Relaxed structures from a DFT study of a Ge vacancy near the interface of pseudomorphic Si0.5Ge0.5 on Si(001)

They can include metastable forms and reference structures, such as a clean host or a free molecule. Learned potentials proposed many of the starting structures, and made any amorphous part.

A periodic cell (Ge59Si180, charge -3, net moment 1 μB), relaxed in r2SCAN:
239
Lattice="12.174 0 0 0 12.174 0 0 0 33.1968" pbc="T T T"
Ge 7.911 0.605 0.72
Si 11.582 1.834 0.701
Si 3.043 3.033 0.746
Si 6.679 4.274 0.692
Ge 10.343 5.479 0.697
Ge 1.829 6.681 0.744
Si 5.466 7.972 0.713
Ge 9.118 9.169 0.73
Ge 0.625 10.321 0.728
Si 4.269 11.579 0.751
Ge 0.018 0.038 2.133
Si 3.653 1.224 2.128
Ge 7.251 2.465 2.138
Ge 10.998 3.642 2.14
Si 2.411 4.821 2.135
Ge 6.077 6.112 2.075
Si 4.891 9.768 2.123
Ge 9.782 7.323 2.163
Si 1.228 8.51 2.155
Si 8.488 10.97 2.157
Si 1.859 0.638 3.523
Si 5.444 1.798 3.542
Ge 4.23 5.477 3.515
Si 11.633 7.892 3.55
Ge 3.057 9.16 3.542
Si 6.687 10.369 3.534
Ge 10.327 11.557 3.546
Ge 9.124 3.053 3.561
Si 0.63 4.285 3.563
Ge 7.89 6.742 3.561
Si 0.055 6.102 4.938
Si 3.656 7.298 4.917
Si 7.274 8.573 4.935
Si 2.452 11.038 4.91
Si 6.063 12.172 4.921
Ge 9.719 1.212 5.025
Ge 1.224 2.442 4.97
Ge 4.859 3.626 4.97
Ge 8.498 4.891 5.003
Ge 11.018 9.709 4.957
Ge 5.438 7.973 6.328
Ge 9.124 9.096 6.348
Si 4.261 11.56 6.293
Si 7.829 0.613 6.35
Si 11.579 1.809 6.402
Si 3.034 3.071 6.401
Si 6.674 4.251 6.387
Ge 10.412 5.5 6.374
Ge 1.861 6.754 6.379
Ge 0.7 10.365 6.385
Ge 3.634 1.193 7.743
Si 7.242 2.424 7.73
Si 11.003 3.632 7.739
Si -0.001 0.004 7.785
Si 2.491 4.897 7.76
Ge 6.073 6.105 7.771
Si 9.813 7.32 7.794
Ge 4.433 9.682 7.797
Ge 8.447 10.958 7.756
Ge 1.68 8.702 7.936
Ge 9.126 3.019 9.079
Si 7.956 6.733 9.118
Ge 11.72 7.956 9.146
Ge 6.492 10.315 9.102
Si 10.343 11.513 9.134
Si 1.838 0.486 9.182
Si 5.449 1.887 9.151
Ge 0.66 4.226 9.162
Si 4.211 5.599 9.207
Ge 3.515 7.618 10.443
Si 2.473 10.715 10.409
Ge 9.728 1.166 10.536
Si 1.288 2.352 10.543
Si 4.807 3.71 10.509
Ge 8.514 4.888 10.505
Si 10.93 9.726 10.545
Ge 6.067 0.048 10.556
Si 0.078 6.088 10.561
Ge 7.259 8.511 10.557
Ge 11.61 1.787 11.944
Si 3.052 3.042 11.939
Ge 6.655 4.23 11.935
Ge 10.389 5.498 11.913
Si 1.89 6.647 11.934
Si 5.405 7.856 11.914
Si 9.107 9.18 11.922
Ge 0.628 10.351 11.89
Ge 4.158 11.555 11.897
Si 7.914 0.604 11.98
Si 3.643 1.231 13.311
Si 7.324 2.417 13.344
Si 2.432 4.847 13.341
Ge 9.68 7.338 13.336
Ge 1.204 8.462 13.313
Ge 4.895 9.714 13.308
Si 8.557 10.973 13.334
Ge 10.963 3.648 13.375
Ge 6.041 6.09 13.383
Si 12.171 12.13 13.355
Ge 1.828 0.612 14.717
Ge 5.474 1.816 14.743
Si 9.099 3.057 14.743
Si 0.638 4.267 14.736
Ge 6.728 10.374 14.746
Si 10.362 11.549 14.727
Si 4.213 5.439 14.774
Si 7.898 6.657 14.761
Ge 11.532 7.945 14.78
Ge 3.059 9.069 14.756
Ge 9.724 1.212 16.13
Si 8.514 4.857 16.139
Ge 1.216 2.459 16.17
Si 4.862 3.658 16.153
Ge 0.002 6.062 16.168
Si 3.651 7.246 16.17
Ge 7.315 8.489 16.168
Si 10.938 9.78 16.169
Ge 2.442 10.94 16.173
Si 6.084 12.173 16.173
Si 7.89 0.598 17.544
Si 6.691 4.26 17.513
Si 10.319 5.448 17.539
Si 5.453 7.886 17.543
Si 0.581 10.35 17.549
Si 11.551 1.825 17.554
Si 3.075 3.049 17.552
Si 1.843 6.691 17.559
Si 9.15 9.137 17.553
Si 4.285 11.565 17.553
Si 12.164 0.001 18.911
Si 3.661 1.215 18.91
Si 7.298 2.437 18.892
Si 10.942 3.643 18.915
Si 2.443 4.864 18.916
Si 6.088 6.074 18.902
Si 9.746 7.294 18.897
Si 1.21 8.521 18.903
Si 4.867 9.725 18.902
Si 8.514 10.953 18.91
Si 1.825 0.609 20.266
Si 5.482 1.829 20.272
Si 9.118 3.037 20.273
Si 0.606 4.255 20.267
Si 4.266 5.473 20.277
Si 7.915 6.693 20.262
Si 11.566 7.9 20.269
Si 3.037 9.133 20.266
Si 6.691 10.336 20.27
Si 10.339 11.565 20.274
Si 9.731 1.214 21.638
Si 1.215 2.432 21.633
Si 4.871 3.65 21.641
Si 8.519 4.869 21.632
Si 0.002 6.08 21.635
Si 3.652 7.305 21.63
Si 7.305 8.514 21.633
Si 10.952 9.732 21.628
Si 2.431 10.957 21.631
Si 6.086 12.17 21.629
Si 7.908 0.604 22.999
Si 11.561 1.826 22.996
Si 3.04 3.043 22.996
Si 6.696 4.262 23
Si 10.347 5.476 22.995
Si 1.827 6.695 22.995
Si 5.477 7.912 22.995
Si 9.13 9.126 22.996
Si 0.604 10.347 22.992
Si 4.259 11.567 22.993
Si 12.17 -0.001 24.357
Si 3.65 1.218 24.358
Si 7.304 2.433 24.36
Si 10.955 3.652 24.36
Si 2.434 4.87 24.359
Si 6.085 6.088 24.361
Si 9.739 7.301 24.36
Si 1.215 8.522 24.356
Si 4.869 9.74 24.355
Si 8.52 10.953 24.36
Si 1.823 0.612 25.719
Si 5.477 1.827 25.721
Si 9.13 3.042 25.724
Si 0.607 4.266 25.722
Si 4.259 5.478 25.723
Si 7.913 6.695 25.724
Si 11.564 7.916 25.723
Si 3.042 9.133 25.717
Si 6.693 10.347 25.722
Si 10.345 11.566 25.723
Si 6.084 0 27.083
Si 9.739 1.218 27.089
Si 1.218 2.44 27.083
Si 4.87 3.652 27.085
Si 8.521 4.867 27.087
Si -0.001 6.092 27.088
Si 3.648 7.307 27.081
Si 7.303 8.522 27.086
Si 10.954 9.742 27.088
Si 2.434 10.96 27.08
Si 7.908 0.611 28.447
Si 11.569 1.83 28.447
Si 3.044 3.049 28.447
Si 10.347 5.48 28.449
Si 5.474 7.912 28.442
Si 0.611 10.356 28.444
Si 4.258 11.569 28.445
Si 6.694 4.26 28.451
Si 1.826 6.704 28.45
Si 9.126 9.136 28.451
Si 0.01 0.007 29.811
Si 3.649 1.222 29.81
Si 7.298 2.432 29.816
Si 10.96 3.654 29.812
Si 2.44 4.878 29.811
Si 6.08 6.087 29.809
Si 9.731 7.307 29.811
Si 1.218 8.535 29.811
Si 4.868 9.739 29.801
Si 8.518 10.965 29.815
Si 1.835 0.61 31.186
Si 5.465 1.833 31.182
Si 9.13 3.043 31.17
Si 0.619 4.261 31.172
Si 4.261 5.487 31.186
Si 7.9 6.702 31.174
Si 11.56 7.923 31.164
Si 3.049 9.139 31.175
Si 6.685 10.355 31.17
Si 10.355 11.58 31.166
Si 9.765 1.23 32.537
Si 1.233 2.44 32.549
Si 8.49 4.86 32.52
Si 0.005 6.096 32.508
Si 3.667 7.324 32.543
Si 7.28 8.529 32.533
Si 10.956 9.752 32.518
Si 2.473 10.964 32.549
Si 6.058 12.171 32.535
Si 4.849 3.656 32.554

A periodic cell (Ge59Si180, charge -2), relaxed in r2SCAN:
239
Lattice="12.174 0 0 0 12.174 0 0 0 33.1968" pbc="T T T"
Ge 7.903 0.594 0.731
Si 11.57 1.822 0.694
Si 3.036 3.026 0.747
Si 6.673 4.261 0.697
Ge 10.323 5.48 0.713
Ge 1.819 6.675 0.745
Si 5.458 7.967 0.716
Ge 9.105 9.164 0.737
Ge 0.616 10.315 0.729
Si 4.262 11.572 0.753
Ge 0.003 0.031 2.131
Si 3.644 1.216 2.131
Ge 7.238 2.451 2.149
Ge 10.98 3.626 2.13
Si 2.404 4.815 2.133
Ge 6.075 6.107 2.072
Si 4.88 9.762 2.129
Ge 9.751 7.326 2.185
Si 1.217 8.503 2.157
Si 8.477 10.959 2.172
Si 1.845 0.63 3.517
Si 0.615 4.26 3.543
Ge 4.23 5.472 3.505
Ge 3.046 9.15 3.546
Si 5.428 1.785 3.557
Ge 9.114 3.043 3.564
Ge 7.853 6.75 3.594
Si 11.619 7.887 3.553
Si 6.669 10.359 3.553
Ge 10.322 11.547 3.556
Si 0.025 6.069 4.909
Si 3.657 7.286 4.913
Si 2.434 11.034 4.906
Si 6.042 12.155 4.945
Ge 9.711 1.203 5.032
Ge 1.215 2.433 4.965
Ge 4.854 3.627 4.965
Ge 8.485 4.884 5.005
Si 7.211 8.577 4.991
Ge 11.01 9.697 4.975
Ge 1.846 6.679 6.319
Si 4.215 11.572 6.318
Si 7.816 0.61 6.358
Si 11.577 1.795 6.404
Si 3.029 3.071 6.388
Si 6.665 4.254 6.389
Ge 10.403 5.487 6.371
Ge 5.349 8.011 6.418
Ge 9.104 9.091 6.359
Ge 0.704 10.355 6.404
Ge 3.619 1.222 7.746
Si 7.24 2.427 7.733
Si 11.006 3.626 7.738
Si 0.005 0.001 7.802
Si 2.498 4.879 7.752
Ge 6.072 6.109 7.779
Si 9.836 7.321 7.789
Ge 1.694 8.591 7.843
Ge 8.414 10.95 7.766
Ge 4.275 9.757 7.923
Ge 9.128 3.019 9.08
Si 7.971 6.736 9.12
Ge 11.759 7.962 9.148
Ge 6.455 10.307 9.139
Si 10.33 11.514 9.134
Si 1.837 0.535 9.204
Si 5.455 1.872 9.155
Ge 0.66 4.24 9.159
Si 4.222 5.554 9.214
Si 2.626 10.772 10.316
Ge 3.494 7.562 10.395
Ge 9.745 1.174 10.539
Si 1.288 2.388 10.549
Si 4.817 3.682 10.514
Ge 8.518 4.888 10.505
Si 10.976 9.745 10.534
Ge 6.09 0.059 10.578
Si 0.09 6.092 10.563
Ge 7.269 8.506 10.563
Ge 0.733 10.366 11.809
Ge 11.626 1.793 11.948
Si 3.059 3.049 11.949
Ge 6.659 4.235 11.935
Ge 10.393 5.504 11.911
Si 1.907 6.63 11.939
Si 5.383 7.865 11.883
Si 9.138 9.184 11.912
Ge 4.173 11.61 11.924
Si 7.938 0.616 11.986
Si 3.657 1.259 13.339
Si 7.337 2.429 13.349
Ge 9.692 7.344 13.333
Ge 1.232 8.481 13.279
Ge 4.897 9.727 13.288
Si 8.581 10.976 13.327
Si 0.042 12.114 13.32
Ge 10.975 3.655 13.374
Si 2.442 4.846 13.353
Ge 6.035 6.107 13.368
Ge 1.835 0.62 14.721
Si 9.112 3.068 14.743
Si 0.646 4.27 14.741
Ge 3.071 9.078 14.748
Ge 6.739 10.373 14.729
Si 10.396 11.552 14.706
Ge 5.49 1.834 14.756
Si 4.224 5.447 14.777
Si 7.898 6.667 14.75
Ge 11.557 7.96 14.756
Ge 9.744 1.214 16.116
Si 8.519 4.869 16.133
Si 6.097 -0.001 16.164
Ge 1.22 2.463 16.175
Si 4.875 3.671 16.162
Ge 0.015 6.078 16.158
Si 3.659 7.256 16.167
Ge 7.323 8.496 16.162
Si 10.954 9.786 16.157
Ge 2.453 10.946 16.17
Si 7.905 0.6 17.532
Si 6.702 4.271 17.517
Si 10.327 5.462 17.529
Si 5.462 7.894 17.54
Si 9.162 9.143 17.543
Si 0.59 10.355 17.545
Si 4.296 11.569 17.548
Si 11.557 1.83 17.555
Si 3.082 3.054 17.552
Si 1.851 6.698 17.556
Si 12.171 0.004 18.91
Si 3.669 1.219 18.907
Si 7.307 2.439 18.886
Si 10.946 3.653 18.909
Si 2.448 4.869 18.916
Si 6.095 6.083 18.904
Si 9.752 7.302 18.893
Si 1.216 8.526 18.902
Si 4.875 9.73 18.902
Si 8.523 10.957 18.904
Si 1.832 0.612 20.263
Si 5.49 1.832 20.268
Si 9.123 3.043 20.269
Si 0.609 4.26 20.264
Si 4.272 5.478 20.276
Si 7.922 6.701 20.261
Si 11.571 7.905 20.267
Si 3.043 9.137 20.265
Si 6.7 10.34 20.267
Si 10.345 11.568 20.272
Si 9.735 1.218 21.635
Si 1.218 2.435 21.628
Si 4.876 3.652 21.638
Si 8.522 4.873 21.629
Si 0.005 6.083 21.634
Si 3.655 7.309 21.629
Si 7.309 8.52 21.633
Si 10.955 9.735 21.628
Si 2.435 10.961 21.631
Si 6.091 12.172 21.627
Si 7.912 0.606 22.997
Si 11.565 1.827 22.993
Si 3.043 3.045 22.993
Si 6.699 4.264 22.998
Si 10.349 5.477 22.994
Si 1.83 6.697 22.994
Si 5.48 7.915 22.994
Si 9.133 9.129 22.997
Si 0.607 10.349 22.991
Si 4.263 11.569 22.991
Si 12.17 0 24.357
Si 3.651 1.219 24.356
Si 7.305 2.434 24.36
Si 10.956 3.652 24.359
Si 2.435 4.87 24.358
Si 6.085 6.089 24.361
Si 9.739 7.302 24.36
Si 1.215 8.523 24.356
Si 4.869 9.741 24.355
Si 8.521 10.955 24.36
Si 1.824 0.612 25.718
Si 5.475 1.828 25.72
Si 9.13 3.042 25.723
Si 0.607 4.265 25.722
Si 4.258 5.478 25.722
Si 7.912 6.694 25.723
Si 11.564 7.914 25.723
Si 3.041 9.133 25.717
Si 6.693 10.347 25.721
Si 10.345 11.566 25.724
Si 6.082 0 27.082
Si 9.737 1.217 27.09
Si 1.216 2.438 27.084
Si 4.866 3.652 27.087
Si 8.518 4.866 27.088
Si 12.17 6.09 27.089
Si 3.645 7.305 27.081
Si 7.3 8.52 27.084
Si 10.951 9.74 27.088
Si 2.431 10.959 27.08
Si 7.905 0.609 28.447
Si 11.567 1.827 28.449
Si 5.471 7.909 28.443
Si 0.607 10.352 28.445
Si 4.255 11.567 28.445
Si 3.04 3.048 28.451
Si 6.691 4.258 28.452
Si 10.343 5.477 28.451
Si 1.822 6.702 28.452
Si 9.121 9.132 28.451
Si 0.005 0.002 29.813
Si 3.646 1.218 29.812
Si 7.293 2.429 29.817
Si 10.955 3.65 29.814
Si 2.432 4.876 29.816
Si 6.075 6.084 29.81
Si 9.724 7.302 29.813
Si 1.212 8.531 29.814
Si 4.862 9.736 29.801
Si 8.512 10.96 29.813
Si 1.83 0.605 31.187
Si 5.462 1.827 31.185
Si 9.124 3.037 31.171
Si 0.609 4.259 31.178
Si 4.255 5.483 31.188
Si 7.893 6.696 31.177
Si 11.552 7.918 31.166
Si 3.043 9.135 31.176
Si 6.679 10.35 31.169
Si 10.347 11.571 31.166
Si 9.752 1.22 32.536
Si 1.225 2.434 32.55
Si 8.482 4.853 32.524
Si 12.163 6.093 32.518
Si 3.659 7.32 32.545
Si 7.271 8.526 32.534
Si 10.945 9.746 32.522
Si 6.053 12.165 32.539
Si 4.843 3.651 32.556
Si 2.464 10.959 32.552

A periodic cell (Ge59Si180, charge -1, net moment 1 μB), relaxed in r2SCAN:
239
Lattice="12.174 0 0 0 12.174 0 0 0 33.1968" pbc="T T T"
Ge 7.914 0.602 0.72
Si 11.582 1.837 0.694
Si 3.045 3.03 0.732
Si 6.683 4.263 0.688
Ge 10.343 5.476 0.697
Ge 1.831 6.678 0.735
Si 5.469 7.967 0.707
Ge 9.119 9.168 0.726
Ge 0.626 10.321 0.72
Si 4.271 11.577 0.744
Ge 0.013 0.039 2.119
Si 3.657 1.225 2.116
Ge 7.25 2.456 2.142
Ge 10.998 3.642 2.14
Si 2.412 4.815 2.118
Ge 6.086 6.105 2.063
Si 1.229 8.508 2.143
Si 4.893 9.765 2.115
Ge 9.777 7.323 2.16
Si 8.491 10.967 2.154
Si 1.852 0.655 3.498
Si 5.438 1.789 3.544
Ge 4.239 5.453 3.488
Si 11.634 7.892 3.542
Ge 3.057 9.156 3.529
Si 6.685 10.365 3.53
Ge 10.329 11.562 3.542
Ge 9.125 3.049 3.561
Si 0.636 4.284 3.555
Ge 7.889 6.735 3.561
Si 0.054 6.105 4.928
Si 3.67 7.276 4.876
Si 7.274 8.573 4.932
Ge 11.007 9.703 4.948
Si 2.44 11.052 4.87
Si 6.055 12.156 4.926
Ge 9.713 1.207 5.027
Ge 1.222 2.444 4.965
Ge 4.864 3.62 4.967
Ge 8.505 4.889 5.004
Ge 1.895 6.72 6.349
Ge 5.437 7.93 6.311
Si 4.218 11.57 6.286
Si 7.815 0.609 6.351
Si 11.574 1.813 6.398
Si 3.036 3.067 6.394
Si 6.682 4.245 6.385
Ge 10.424 5.499 6.373
Ge 9.121 9.095 6.352
Ge 0.691 10.411 6.356
Si 7.239 2.42 7.733
Si 11.008 3.634 7.742
Ge 4.381 9.642 7.725
Si 12.144 0.01 7.793
Ge 3.612 1.194 7.754
Si 2.512 4.89 7.766
Ge 6.105 6.097 7.778
Si 9.872 7.339 7.785
Ge 1.715 8.714 7.808
Ge 8.386 10.938 7.754
Ge 9.126 3.021 9.08
Si 7.999 6.743 9.123
Ge 6.417 10.285 9.133
Si 10.299 11.509 9.134
Si 1.814 0.494 9.197
Si 5.44 1.885 9.151
Ge 0.669 4.23 9.162
Si 4.233 5.596 9.216
Ge 11.803 7.984 9.164
Si 2.459 10.751 10.45
Ge 9.72 1.169 10.54
Si 4.811 3.704 10.518
Ge 8.523 4.889 10.508
Ge 3.53 7.605 10.454
Si 10.942 9.743 10.545
Ge 6.042 0.049 10.563
Si 1.282 2.362 10.555
Si 0.106 6.091 10.565
Ge 7.255 8.497 10.565
Ge 11.603 1.792 11.95
Si 3.052 3.045 11.947
Ge 6.661 4.231 11.938
Ge 10.396 5.511 11.912
Si 5.408 7.852 11.932
Si 9.112 9.178 11.92
Ge 0.619 10.368 11.918
Ge 4.153 11.565 11.929
Si 7.905 0.599 11.978
Si 1.904 6.65 11.951
Si 3.636 1.242 13.332
Si 7.322 2.416 13.345
Ge 9.68 7.341 13.339
Ge 1.204 8.467 13.322
Ge 4.894 9.713 13.319
Si 8.559 10.973 13.332
Ge 10.966 3.658 13.376
Si 2.439 4.847 13.354
Ge 6.04 6.083 13.394
Si 12.165 12.146 13.374
Ge 1.824 0.619 14.736
Si 9.099 3.06 14.741
Si 0.638 4.271 14.742
Si 10.356 11.554 14.736
Ge 5.475 1.82 14.752
Si 4.215 5.437 14.788
Si 7.897 6.659 14.766
Ge 11.531 7.946 14.785
Ge 3.058 9.072 14.768
Ge 6.733 10.371 14.751
Ge 9.723 1.219 16.135
Si 8.513 4.857 16.14
Ge 1.214 2.467 16.181
Si 4.864 3.657 16.165
Ge 0.002 6.065 16.173
Si 3.65 7.247 16.178
Ge 7.316 8.489 16.174
Si 10.937 9.783 16.173
Ge 2.442 10.943 16.182
Si 6.086 12.173 16.175
Si 7.89 0.601 17.547
Si 6.693 4.261 17.52
Si 10.317 5.449 17.541
Si 5.454 7.887 17.549
Si 11.549 1.827 17.561
Si 3.075 3.049 17.56
Si 1.842 6.691 17.564
Si 9.151 9.137 17.558
Si 0.579 10.351 17.554
Si 4.287 11.565 17.558
Si 12.164 0.002 18.916
Si 3.661 1.215 18.914
Si 7.298 2.438 18.899
Si 10.94 3.645 18.92
Si 2.443 4.865 18.923
Si 6.089 6.075 18.907
Si 9.745 7.294 18.902
Si 1.209 8.521 18.908
Si 4.868 9.726 18.908
Si 8.514 10.955 18.912
Si 1.825 0.608 20.269
Si 5.481 1.829 20.276
Si 9.117 3.038 20.277
Si 0.605 4.255 20.27
Si 4.268 5.473 20.281
Si 7.915 6.694 20.266
Si 11.566 7.899 20.273
Si 3.037 9.133 20.269
Si 6.693 10.337 20.273
Si 10.339 11.565 20.276
Si 9.732 1.214 21.641
Si 1.215 2.432 21.634
Si 4.872 3.65 21.644
Si 8.519 4.869 21.635
Si 0.003 6.08 21.638
Si 3.653 7.306 21.632
Si 7.306 8.515 21.636
Si 10.952 9.732 21.63
Si 2.432 10.957 21.634
Si 6.087 12.17 21.632
Si 7.909 0.602 23.001
Si 11.562 1.824 22.997
Si 3.041 3.042 22.998
Si 6.697 4.261 23.002
Si 10.348 5.474 22.997
Si 1.829 6.694 22.997
Si 5.478 7.912 22.996
Si 9.131 9.125 22.998
Si 0.604 10.346 22.993
Si 4.259 11.566 22.994
Si 3.651 1.217 24.358
Si 7.306 2.432 24.361
Si 10.957 3.651 24.361
Si 2.436 4.869 24.36
Si 6.086 6.088 24.362
Si 9.741 7.301 24.361
Si 1.216 8.521 24.357
Si 4.87 9.739 24.356
Si 8.521 10.952 24.361
Si 12.171 12.172 24.358
Si 1.825 0.61 25.718
Si 5.478 1.826 25.72
Si 9.132 3.04 25.723
Si 0.609 4.264 25.722
Si 4.261 5.477 25.722
Si 7.915 6.694 25.724
Si 11.566 7.913 25.723
Si 3.043 9.131 25.717
Si 6.694 10.345 25.721
Si 10.347 11.564 25.723
Si 6.087 -0.001 27.081
Si 9.741 1.216 27.088
Si 1.22 2.438 27.082
Si 4.872 3.651 27.084
Si 8.523 4.866 27.085
Si 0.001 6.09 27.087
Si 3.65 7.305 27.08
Si 7.305 8.521 27.084
Si 10.956 9.739 27.087
Si 2.436 10.958 27.079
Si 7.91 0.609 28.445
Si 11.572 1.827 28.445
Si 3.046 3.047 28.446
Si 6.697 4.258 28.448
Si 10.348 5.478 28.447
Si 1.828 6.702 28.448
Si 5.477 7.91 28.44
Si 9.127 9.134 28.45
Si 0.612 10.352 28.442
Si 4.26 11.567 28.442
Si 0.012 0.004 29.808
Si 3.653 1.219 29.807
Si 7.3 2.43 29.812
Si 10.963 3.652 29.808
Si 2.442 4.877 29.809
Si 6.084 6.086 29.806
Si 9.732 7.304 29.809
Si 1.22 8.532 29.809
Si 4.87 9.737 29.798
Si 8.521 10.964 29.812
Si 1.836 0.607 31.18
Si 5.47 1.829 31.178
Si 9.133 3.04 31.163
Si 0.62 4.26 31.168
Si 4.264 5.485 31.18
Si 7.903 6.698 31.173
Si 11.561 7.921 31.159
Si 3.051 9.136 31.171
Si 6.688 10.352 31.165
Si 10.357 11.578 31.164
Si 9.765 1.23 32.533
Si 1.234 2.438 32.541
Si 4.854 3.653 32.546
Si 8.494 4.854 32.518
Si 0.004 6.094 32.505
Si 3.671 7.321 32.537
Si 7.283 8.527 32.528
Si 10.957 9.749 32.514
Si 2.474 10.962 32.544
Si 6.063 12.168 32.532
